Simulation summary

formula  symmetry  theory  result
C2H8ClNOGe  P-1  B3PW91  calculated minimum direct band gap 5.905 eV
Hg2SiTe4  I-42m  SG4  ΔHf -0.07 eV/atom